a shorted capacitor of wurtzite Al0.67Sc0.33N (0001) between Mo(110) electrodes, 8 cation planes thick, ordered alloy with zigzag chains of the rarer cation, bcc Mo strained to fit the film, single domain by r2SCAN+rVV10 (remark: not checked against measurements) => lowest eigenvalue of the in-plane strain tensor of the electrode matched to the film (tension positive) -4.3 %, algebraically larger principal strain of the electrode made commensurate with the film (compression negative) 3.6 %
MFM capacitor at V = 0 (film: Pca21 ZrO₂ (001), both electrodes: HfN (111) with N termination), monodomain film of 8 cation layers, rocksalt HfN electrodes strained to the film lattice, sharp interfaces, P relative to cubic fluorite by r2SCAN+rVV10 (remark: not checked against measurements) => lowest eigenvalue of the in-plane strain tensor of the electrode matched to the film (tension positive) -4.9 %, algebraically larger principal strain of the electrode made commensurate with the film (compression negative) -4.7 %